Computed values

1. Cl<sub>6</sub>CsTc (R-3m, no. 166), neutral technetium interstitial, calculated in a cell of 32 atoms: rMS-RPBEl density of electronic states g(E) within roughly 0.4 eV on either side of the Fermi level 0.972 states/eV per atom
2. C<sub>2</sub>MoSiTi<sub>2</sub> (P3m1, no. 156): r2SCAN+rVV10 density of electronic states g(E) within roughly 0.4 eV on either side of the Fermi level 0.389 states/eV per atom
3. C54-Si<sub>2</sub>Ti, vanadium replacing titanium, substituted fraction x = 1/12: HISS density of electronic states g(E) within roughly 0.4 eV on either side of the Fermi level 0.254 states/eV per atom
4. GaMn<sub>8</sub>Ti<sub>3</sub> (P3m1, no. 156): HSE06 hybrid DFT (remark: doubtful: the cell's symmetry or starting geometry may have kept it from a lower structure) density of electronic states g(E) within roughly 0.4 eV on either side of the Fermi level 0.670 states/eV per atom
5. O<sub>8</sub>Ti<sub>3</sub>W (P2/m, no. 10): DFT (PBEsol) density of electronic states g(E) within roughly 0.4 eV on either side of the Fermi level 0.452 states/eV per atom
6. HfN<sub>6</sub>NbTi<sub>4</sub> (P4mm, no. 99): r2SCAN meta-GGA density of electronic states g(E) within roughly 0.4 eV on either side of the Fermi level 0.402 states/eV per atom
7. C<sub>4</sub>NbTaTi<sub>2</sub> (I4/mmm, no. 139): HSE06 hybrid DFT density of electronic states g(E) within roughly 0.4 eV on either side of the Fermi level 0.236 states/eV per atom
8. MoS<sub>7</sub>SeTa<sub>3</sub> (R3m, no. 160), neutral selenium-on-tantalum antisite defect (site 3 of 3), calculated in a cell of 36 atoms: HSE06+D3(BJ) density of electronic states g(E) within roughly 0.4 eV on either side of the Fermi level 0.291 states/eV per atom
9. MoNb<sub>2</sub>S<sub>8</sub>V (P-6m2, no. 187), bromine replacing sulfur (site 2 of 4), substituted fraction x = 1/24: rVV10 density of electronic states g(E) within roughly 0.4 eV on either side of the Fermi level 0.579 states/eV per atom, spin polarisation in the vicinity of the Fermi level -7.00 %, total magnetic moment per cell 3.23 μ_B, max. atomic spin moment m<sub>s</sub> 0.873 μ_B
10. Co<sub>3</sub>Ru<sub>3</sub>TiW (P4mm, no. 99), neutral titanium-site vacancy, calculated in a cell of 32 atoms: r2SCAN meta-GGA density of electronic states g(E) within roughly 0.4 eV on either side of the Fermi level 1.125 states/eV per atom
11. In<sub>3</sub>MgPd<sub>3</sub> (R-3m, no. 166), gallium replacing indium, substituted fraction x = 1/12: rev-vdW-DF2 density of electronic states g(E) within roughly 0.4 eV on either side of the Fermi level 0.402 states/eV per atom
12. GeSi<sub>3</sub>Sn<sub>4</sub> (P1, no. 1), neutral germanium-site vacancy, calculated in a cell of 32 atoms: r2SCAN meta-GGA density of electronic states g(E) within roughly 0.4 eV on either side of the Fermi level 0.180 states/eV per atom
13. HfIr<sub>2</sub>Ni<sub>2</sub>Zr (Pm, no. 6): HSE06 hybrid DFT density of electronic states g(E) within roughly 0.4 eV on either side of the Fermi level 0.532 states/eV per atom, energy of mixing ΔE<sub>mix</sub> (reference states: HfIrNi and ZrIrNi, both in space group Cmcm) 0.173 meV/atom
14. La<sub>8</sub>Sb<sub>3</sub>SnTe<sub>4</sub> (R-3m, no. 166): r2SCAN+SOC density of electronic states g(E) within roughly 0.4 eV on either side of the Fermi level 0.411 states/eV per atom
15. Ru4Rh5 (I4/mmm): DFT (PBEsol) density of electronic states g(E) within roughly 0.4 eV on either side of the Fermi level 0.995 states/eV per atom
16. Cu<sub>6</sub>InO<sub>8</sub> (Fm-3m, no. 225): HSE12 density of electronic states g(E) within roughly 0.4 eV on either side of the Fermi level 0.306 states/eV per atom, G<sub>H</sub> 41.28 GPa, E<sub>VRH</sub> 113.6 GPa, C11 210.4 GPa, C12 123.2 GPa, C44 39.84 GPa